At the HSE06+D3(BJ) level, an O dangling bond (backed by two Al) with F in place of the O near the interface of amorphous Al2O3 on monolayer WSe2 (distance from interface 1 into the amorphous Al$_{2}$O$_{3}$: 1.5 Å) (remark: one site in one model; not checked against measurements) shows a passivation reaction energy (negative if exothermic) exchanging atoms with F2 molecules and O2 molecules (Fermi level at mid-gap of monolayer WSe2) of -2.23 eV.